Computed values

With MACE-MPA-0 (machine-learned potential), we obtain for TaAlO4 in P2/c a bulk modulus of 197 GPa.
Calculations on TaNaN2 in I-42d with PET-OMAD-S (machine-learned potential) yield a bulk modulus of 68 GPa.